{"formula": "hexagonal La2O3", "case": "complex formed by an aluminum dopant on a lanthanum site and a nitrogen dopant on an oxygen site, charge +2, spin 1/2, on the O site with 4 La at a mean 2.39 Å, about C1 symmetry, nucleus: La with 7 O at 2.33 to 2.82 Å and 1 N at 2.88 Å, 2.88 Å from the atom with the most spin", "xc": "DD-PBE0 on HSE06 geometries", "remark": "the isotropic part lacks core polarization", "isotropic ¹³⁹La hyperfine coupling a [MHz]": -16.8, "axial ¹³⁹La hyperfine coupling b (A∥ = a + 2b) [MHz]": 4.27}